DFT results

LaCoGe (space group P4/nmm) by r²SCAN -> mass per unit volume 7.07 g/cm³, energy above the lowest-energy combination of other phases 39 meV/atom, E_coh per atom 4.78 eV atom⁻¹, Fermi-level density of states 0.43 per eV per atom
BaLaCuS3 (space group Pnma) by r²SCAN -> mass per unit volume 5.07 g/cm³, energy above the lowest-energy combination of other phases -49 meV/atom, E_coh per atom 5.12 eV atom⁻¹
InWO4 (space group Cmmm) by r²SCAN -> mass per unit volume 8.31 g/cm³, energy above the lowest-energy combination of other phases 53 meV/atom, E_coh per atom 5.65 eV atom⁻¹
Mg2PtSi2 (space group C2/m) by r²SCAN -> mass per unit volume 5.84 g/cm³, energy above the lowest-energy combination of other phases 9 meV/atom, E_coh per atom 4.21 eV atom⁻¹, Fermi-level density of states 0.25 per eV per atom
Li2MgGeO4 (space group Pmn21) by r²SCAN -> mass per unit volume 3.38 g/cm³, energy above the lowest-energy combination of other phases -14 meV/atom, E_coh per atom 4.87 eV atom⁻¹
Ag4HfTe4 (space group I-42m) by r²SCAN+rVV10 -> mass per unit volume 6.74 g/cm³, energy above the lowest-energy combination of other phases 126 meV/atom, E_coh per atom 3.52 eV atom⁻¹
Sc5Sb4Se (space group Immm) by r²SCAN+rVV10 -> mass per unit volume 5.42 g/cm³, energy above the lowest-energy combination of other phases 9 meV/atom, E_coh per atom 4.75 eV atom⁻¹, Fermi-level density of states 0.26 per eV per atom
Mg3FeAl9Si5 (space group P-62m) by r²SCAN -> mass per unit volume 2.89 g/cm³, energy above the lowest-energy combination of other phases 32 meV/atom, E_coh per atom 3.71 eV atom⁻¹, Fermi-level density of states 0.21 per eV per atom
sulvanite Cu3NbTe4 (space group P-43m) by r²SCAN -> mass per unit volume 6.23 g/cm³, energy above the lowest-energy combination of other phases -102 meV/atom, E_coh per atom 3.76 eV atom⁻¹
Hf3ZrN (space group Cm) by r²SCAN -> mass per unit volume 11.31 g/cm³, energy above the lowest-energy combination of other phases 39 meV/atom, E_coh per atom 6.72 eV atom⁻¹, Fermi-level density of states 0.30 per eV per atom
La2Ni3Ga (space group P6_3/mmc) by r²SCAN -> mass per unit volume 7.16 g/cm³, energy above the lowest-energy combination of other phases 57 meV/atom, E_coh per atom 4.50 eV atom⁻¹, Fermi-level density of states 0.80 per eV per atom
ScTa3O9 (space group P2_1/m) by r²SCAN -> mass per unit volume 7.97 g/cm³, energy above the lowest-energy combination of other phases 43 meV/atom, E_coh per atom 7.34 eV atom⁻¹